| formula | space group | system | expt. | functional | remark | calculated Eg [eV] |
|---|---|---|---|---|---|---|
| CsAgTeS₃ | P2₁/c, monoclinic | (001) surface, film thickness 12.2 Å | bulk CsAgTeS3 (β-KAgTeS3 type): band gap = 2.4 eV | HISS+SOC | - | 0.53 |
| FeSi-type osmium monosilicide | - | - | band gap = 0.34 eV (cubic) | GW (G₀W₀@PBEsol) | - | 0.88 |
| SbGaS₂Te | Cc, monoclinic | (010) surface, film thickness 9.3 Å | - | r2SCAN | - | 0.97 |
| Zr3MoAl2N2 | P3m1 | - | - | LDA | - | 0.00 |
| CdZn₃Te₄ | Cm, monoclinic | (010) surface, film thickness 6.5 Å | - | HISS+SOC | - | 2.49 |
| NiAlCu3 | Cm | - | - | HSE06 | - | 0.00 |
| SrCuSb | P63/mmc | (11-20) surface, 4.5 Å film | - | HSE06 | - | 1.73 |
| RbCdGeAs₂ | P-1, triclinic | (010) surface, film thickness 15.6 Å | - | HISS | - | 1.71 |
| CaNbO₃ | R3c, rhombohedral | (11-20) surface, film thickness 11.1 Å | - | HSE06 | - | 0.00 |
| TiRu₅Si₄ | P4/mmm, tetragonal | (101) surface, film thickness 8.6 Å | - | HSE06 | - | 0.00 |
| Cs2AgVS4 | Fddd | (010) surface, 10.5 Å film | - | HSE06 | - | 1.70 |
| Au₄Si | I-42m, tetragonal | (110) surface, film thickness 15.9 Å | - | PBEsol | - | 0.00 |
| NiGe | P213 | - | - | LDA | - | 0.00 |
| HfTiIrAl₈ | I4/mmm, tetragonal | - | - | PBEsol | - | 0.00 |
| Ca₂PbI₆ | P-31m, trigonal | two-dimensional (2D) nanosheet, 2L | - | r2SCAN+D3(BJ) | - | 3.85 |
| HgZnSSe | Cm, monoclinic | - | - | LDA | doubtful: the gap is so narrow that the bands may be crossed or inverted | 0.04 |